Simulation summary

## L12 Cu3Au (Pm-3m)
r²SCAN results
modulus of rigidity: 53 GPa
E: 142 GPa
observed: Cu3Au (fcc, Fm-3m): Young's modulus 114.74 GPa (polycrystal)

## Mg2HgZnSb4 (P21)
r²SCAN results
modulus of rigidity: 21 GPa
E: 55 GPa